| Formula | Space group | expt. | Method | Elastic shear modulus [GPa] | Tensile modulus [GPa] | Poisson's ratio σ | Mass per unit volume [g/cm³] | Bulk modulus [GPa] | Universal anisotropy index (5G_V/GR + KV/KR − 6) |
|---|---|---|---|---|---|---|---|---|---|
| PbO2 | I41/amd | PbO2 (plattnerite, P42/mnm): density 9.375 g/cm³ (given as specific gravity); PbO2 (rutile type, P42/mnm): bulk modulus 175 GPa | DFT (r2SCAN) | 25.9 | 72.1 | 0.39 | 8.27 | 112 | 1.6 |
| ordered Zr0.5Ti0.5B2 | P6/mmm | - | DFT (r2SCAN) | 251 | 564 | 0.12 | 5.37 | 249 | 0.15 |
| CdIn4P4S | R3m | - | r2SCAN+rVV10 | 29.9 | 78.4 | 0.31 | 4.75 | 68.8 | 0.81 |
| Nb4AuAl | Cmmm | - | DFT (r2SCAN) | 58.9 | 158 | 0.34 | 9.48 | 167 | 0.16 |